Calculated properties

Calculations on adsorbed RuCl2(CO) on Ru(0001) with preadsorbed N at 5.9 atoms/nm² (surface cell area 1.02 nm²) with RPBE//rev-vdW-DF2 (remark: the same calculation in rev-vdW-DF2 missed its lab check on clean surfaces; the layer rearranges into a higher form than its reference, and a lower one may exist) yield a formation energy (against Ru(s), CH4(g), H2O(g), HCl(g) and H2(g)) of 1.91 eV.
With PBE0-D3(BJ), we obtain for the gas-phase reaction Al(N(CH3)2)I2 → Al(N(CH3)2)I + I (remark: not checked against measurements) a reaction enthalpy at 298 K of 332.3 kJ/mol and a reaction entropy at 298 K and 1 bar of 140 J/(mol K).
With scalar-relativistic r2SCAN, we obtain for an isolated Re⁰–Bi⁰ atom pair (lowest unrestricted SCF solution located) a net number of unpaired spins (2 Å apart) of 2.
Calculations on gaseous Mo(EtCp)(CO)2 (name: dicarbonyl(ethylcyclopentadienyl)molybdenum) with ωB97M-V//ωB97X-D3(BJ) (remark: spin-contaminated) yield a vertical ionization energy of 6.94 eV.